DFT results

| formula | symmetry | system | method | remark | result |
|---|---|---|---|---|---|
| 4H-CSi | P6₃mc | substitutional Se on the C site (Se_C), 4H, hexagonal carbon site, +2 charge state, defect density 1e20 cm⁻³, electron-phonon scattering neglected | PBEsol (partly with r2SCAN force constants) + T-matrix and Boltzmann transport | the same calculation in r2SCAN missed its lab check on dopants that give free carriers | mean phonon-defect scattering rate from the mass change alone (2 THz) 0.56 ns⁻¹; mean phonon-defect scattering rate from the mass change alone (3 THz) 3.7 ns⁻¹; mean phonon-defect scattering rate from the mass change alone (4 THz) 19 ns⁻¹; mean phonon-defect scattering rate from the mass change alone (6 THz) 270 ns⁻¹; mean phonon-defect scattering rate from the mass change alone (8 THz) 85 ns⁻¹; mean phonon-defect scattering rate from the mass change alone (12 THz) 69 ns⁻¹ |
| beta-Ga2O3 | C2/m | C on O's site, threefold (two tetrahedral Ga neighbors) O site, charge +4, C relaxed off the site, like an interstitial beside a vacancy, no free-carrier scattering, 1e20 defects/cm³ | PBEsol (partly with r2SCAN force constants) + T-matrix and Boltzmann transport | the same calculation in r2SCAN missed its lab check on dopants that give free carriers; rough, as an atom is too loosely held to be harmonic | mean phonon-defect scattering rate from the mass change alone (1.5 THz) 0.0013 ns⁻¹; mean phonon-defect scattering rate from the mass change alone (2 THz) 0.0049 ns⁻¹; mean phonon-defect scattering rate from the mass change alone (3 THz) 0.029 ns⁻¹; mean phonon-defect scattering rate from the mass change alone (4 THz) 0.082 ns⁻¹; mean phonon-defect scattering rate from the mass change alone (6 THz) 4.7 ns⁻¹ |
| zinc-blende GeSi | - | substitutional Y on the Si site (Y_Si), ordered structure, charge state +1, off-center Y, free-carrier scattering neglected, defect concentration 1 × 10²⁰ cm⁻³ | r2SCAN + T-matrix and Boltzmann transport | this method missed its lab check on dopants that give free carriers; rough, as its electronic state depends on the k-points; the real, disordered material conducts heat much less well; sensitive to a small gap between the defect's levels | mean phonon-defect scattering rate from the mass change alone (0.5 THz) 0.0070 ns⁻¹; mean phonon-defect scattering rate from the mass change alone (1 THz) 0.13 ns⁻¹; mean phonon-defect scattering rate from the mass change alone (1.5 THz) 0.89 ns⁻¹; mean phonon-defect scattering rate from the mass change alone (2 THz) 5.3 ns⁻¹; mean phonon-defect scattering rate from the mass change alone (3 THz) 36 ns⁻¹; mean phonon-defect scattering rate from the mass change alone (4 THz) 16 ns⁻¹ |
| rhombohedral GaInO₄Zn | R3m | substitutional Au on the Ga site (Au_Ga), ordered host, 1×10²⁰ defects per cm³ in charge state 0 | r2SCAN + T-matrix and Boltzmann transport | this method missed its lab check; the real, disordered material conducts heat much less well | mean phonon-defect scattering rate from the mass change alone (0.5 THz) 0.020 ns⁻¹; mean phonon-defect scattering rate from the mass change alone (1 THz) 0.35 ns⁻¹; mean phonon-defect scattering rate from the mass change alone (1.5 THz) 2.3 ns⁻¹; mean phonon-defect scattering rate from the mass change alone (2 THz) 9.7 ns⁻¹; mean phonon-defect scattering rate from the mass change alone (3 THz) 20 ns⁻¹; mean phonon-defect scattering rate from the mass change alone (4 THz) 45 ns⁻¹ |